Computed values

The 99Ru Mössbauer spectrum of Ti₄FeRu₅ in No. 123 was studied in r2SCAN meta-GGA, where its mean isomer shift against Ru metal equals -0.02 mm/s.